Crystal, Case, Functional, Total spin population on the B atoms [electrons], Total spin population on the H atoms [electrons], Total spin population on the N atoms [electrons]
zinc blende BN, "vacancy–H complex (V_B–H_i), spin-1/2 center with charge -1, near-Cs symmetry", hybrid DFT (HSE06), -0.02, 0.01, 1.00